Simulation summary

1. second transition state in the aqueous oxidation of the Si-Si bond of SiH2(OH)-SiH2OH (a cluster model of silicon) by H2O2, 3 further explicit waters, etchant at 1 mol/L, multistep oxidation; at this point: 2 H transfers: ωB97M-V/SMD//B3LYP-D4 Wiberg bond index (WBI) for the Si-Si bond to the departing group 0.91, net atomic charge of the silicon centre from intrinsic atomic orbitals 0.87 e, IAO partial charge of the leaving silicon atom 0.71 e
2. the second intermediate in the aqueous cleavage of the Si-Si bond of SiH3-SiH3 (a cluster model of silicon) by OH⁻ with N(CH3)4⁺, 3 further explicit waters, etchant at 1 mol/L, its parts already together, associative path; at this point: with the bond broken and a new group on the center: ωB97M-V/SMD//B3LYP-D4 Wiberg bond index (WBI) for the Si-Si bond to the departing group 0.03, net atomic charge of the silicon centre from intrinsic atomic orbitals 1.00 e, IAO partial charge of the leaving silicon atom -0.25 e, Si-O Wiberg bond order (new bond) 0.74
3. the intermediate in the aqueous oxidation of the Si-Si bond of SiH2(OH)-SiH2OH (a cluster model of silicon) by HO2⁻, 3 further explicit waters, etchant at 1 mol/L, multistep oxidation; at this point: adduct: ωB97M-V/SMD//B3LYP-D4 Wiberg bond index (WBI) for the Si-Si bond to the departing group 0.91, net atomic charge of the silicon centre from intrinsic atomic orbitals 0.84 e, IAO partial charge of the leaving silicon atom 0.75 e
4. transition state in the aqueous oxidation of the Si-Si bond of SiH-Si across the dimer of a nine-atom cage cut from Si(100) and capped with H (a cluster model of silicon) by peracetic acid, 3 further explicit waters, etchant at 1 mol/L, one-step oxidation; at this point: 2 Si-O bonds form, Si-Si breaks, O-O breaks and 4 H transfers: ωB97M-V/SMD//B3LYP-D4 Wiberg bond index (WBI) for the Si-Si bond to the departing group 0.74, net atomic charge of the silicon centre from intrinsic atomic orbitals 0.39 e, IAO partial charge of the leaving silicon atom 0.02 e, WBI of the forming Si–O bond 0.41
5. first intermediate in the aqueous cleavage of the Si-Si bond of SiH(OSiH3)(SiH3)-SiH3 (a cluster model of silicon's native oxide) by F⁻, 3 further explicit waters, etchant at 1 mol/L, associative path; at this point: adduct: ωB97M-V/SMD//B3LYP-D4 Wiberg bond index (WBI) for the Si-Si bond to the departing group 0.96, net atomic charge of the silicon centre from intrinsic atomic orbitals 0.69 e, IAO partial charge of the leaving silicon atom 0.36 e, Si-F Wiberg bond order (new bond) 0.14
6. intermediate in the aqueous oxidation of the Si-Si bond of SiH3-SiH3 (a cluster model of silicon) by H2O2 with F⁻, 3 further explicit waters, etchant at 1 mol/L, its parts already together, multistep oxidation; at this point: adduct: ωB97M-V/SMD//B3LYP-D4 Wiberg bond index (WBI) for the Si-Si bond to the departing group 0.95, net atomic charge of the silicon centre from intrinsic atomic orbitals 0.51 e, IAO partial charge of the leaving silicon atom 0.32 e, Si-O Wiberg bond order (new bond) 0.29
7. intermediate in the aqueous oxidation of the Si-Si bond of Si(SiH3)F2-SiH3 (a cluster model of silicon) by peracetic acid, 3 further explicit waters, etchant at 1 mol/L, multistep oxidation; at this point: adduct: ωB97M-V/SMD//B3LYP-D4 Wiberg bond index (WBI) for the Si-Si bond to the departing group 0.90, net atomic charge of the silicon centre from intrinsic atomic orbitals 1.16 e, IAO partial charge of the leaving silicon atom 0.32 e, Si-O Wiberg bond order (new bond) 0.44
8. first transition state in the aqueous oxidation of the Si-Si bond of Si(AsH2)(SiH3)(OH)-SiH3 (a cluster model of silicon with arsenic) by H2O2, 3 further explicit waters, etchant at 1 mol/L, multistep oxidation; at this point: Si-O forms and H transfer: ωB97M-V/SMD//B3LYP-D4 Wiberg bond index (WBI) for the Si-Si bond to the departing group 0.93, net atomic charge of the silicon centre from intrinsic atomic orbitals 0.73 e, IAO partial charge of the leaving silicon atom 0.34 e, WBI of the forming Si–O bond 0.33
9. second intermediate in the aqueous cleavage of the Si-Si bond of Si(SiH3)F2-SiH3 (a cluster model of silicon) by F⁻, 3 further explicit waters, etchant at 1 mol/L, associative path; at this point: with the bond broken and a new group on the center: ωB97M-V/SMD//B3LYP-D4 Wiberg bond index (WBI) for the Si-Si bond to the departing group 0.05, net atomic charge of the silicon centre from intrinsic atomic orbitals 1.64 e, IAO partial charge of the leaving silicon atom -0.29 e
10. first transition state in the aqueous cleavage of the Si-Si bond of SiH2(OH)-SiH2BH3⁻ (a cluster model of boron-doped silicon) by OH⁻, 3 further explicit waters, etchant at 1 mol/L, associative path; at this point: Si-O forms and H transfer: ωB97M-V/SMD//B3LYP-D4 (remark: continuum solvation is poor at so high a charge) Wiberg bond index (WBI) for the Si-Si bond to the departing group 0.97, net atomic charge of the silicon centre from intrinsic atomic orbitals 0.81 e, IAO partial charge of the leaving silicon atom 0.29 e, WBI of the forming Si–O bond 0.10
11. second transition state in the aqueous oxidation of the Si-Si bond of SiH2(OH)-SiH2SiH3 (a cluster model of silicon) by H2O2, 3 further explicit waters, etchant at 1 mol/L, multistep oxidation; at this point: Si-O forms, Si-Si breaks, O-O breaks and H transfer: ωB97M-V/SMD//B3LYP-D4 Wiberg bond index (WBI) for the Si-Si bond to the departing group 0.72, net atomic charge of the silicon centre from intrinsic atomic orbitals 1.03 e, IAO partial charge of the leaving silicon atom 0.15 e
12. intermediate in the aqueous cleavage of the Si-Si bond of Si(SiH3)2(OH)-SiH3 (a cluster model of silicon) by F⁻, 3 further explicit waters, etchant at 1 mol/L, associative path; at this point: adduct: ωB97M-V/SMD//B3LYP-D4 Wiberg bond index (WBI) for the Si-Si bond to the departing group 0.95, net atomic charge of the silicon centre from intrinsic atomic orbitals 0.60 e, IAO partial charge of the leaving silicon atom 0.36 e, Si-F Wiberg bond order (new bond) 0.35
13. first intermediate in the aqueous cleavage of the Si-Si bond of SiH2(OH)-Si(SiH3)3 (a cluster model of silicon) by F⁻, 3 further explicit waters, etchant at 1 mol/L, associative path; at this point: adduct: ωB97M-V/SMD//B3LYP-D4 Wiberg bond index (WBI) for the Si-Si bond to the departing group 0.89, net atomic charge of the silicon centre from intrinsic atomic orbitals 0.97 e, IAO partial charge of the leaving silicon atom -0.24 e, Si-F Wiberg bond order (new bond) 0.35
14. intermediate in the aqueous oxidation of the Si-Si bond of SiH(OH)-SiH2 in the ring SiH(OH)(SiH2)4 (a cluster model of amorphous silicon) by peracetic acid, 3 further explicit waters, etchant at 1 mol/L, multistep oxidation; at this point: adduct: ωB97M-V/SMD//B3LYP-D4 Wiberg bond index (WBI) for the Si-Si bond to the departing group 0.93, net atomic charge of the silicon centre from intrinsic atomic orbitals 0.78 e, IAO partial charge of the leaving silicon atom 0.16 e
15. the transition state in the aqueous cleavage of the Si-Si bond of SiH(SiH3)(OH)-SiH3 (a cluster model of silicon) by H3PO4, 3 further explicit waters, etchant at 1 mol/L, direct path with no adduct; at this point: Si-O forms, Si-Si breaks and 2 H transfers: ωB97M-V/SMD//B3LYP-D4 Wiberg bond index (WBI) for the Si-Si bond to the departing group 0.14, net atomic charge of the silicon centre from intrinsic atomic orbitals 1.17 e, IAO partial charge of the leaving silicon atom -0.26 e, WBI of the forming Si–O bond 0.64
16. first transition state in the aqueous oxidation of the Si-Si bond of SiH(SiH3)2-SiH3 (a cluster model of silicon) by H2O2 with F⁻, 3 further explicit waters, etchant at 1 mol/L, its parts already together, multistep oxidation; at this point: Si-O forms and 2 H transfers: ωB97M-V/SMD//B3LYP-D4 Wiberg bond index (WBI) for the Si-Si bond to the departing group 0.96, net atomic charge of the silicon centre from intrinsic atomic orbitals -0.01 e, IAO partial charge of the leaving silicon atom 0.48 e
17. first transition state in the aqueous cleavage of the Si-Si bond of SiH2-SiH2 in the ring SiH2(SiH2)4 (a cluster model of amorphous silicon) by HF2⁻, 3 further explicit waters, etchant at 1 mol/L, associative path; at this point: Si-F forms and 2 H transfers: ωB97M-V/SMD//B3LYP-D4 Wiberg bond index (WBI) for the Si-Si bond to the departing group 0.88, net atomic charge of the silicon centre from intrinsic atomic orbitals 0.41 e, IAO partial charge of the leaving silicon atom 0.10 e, WBI of the forming Si–F bond 0.18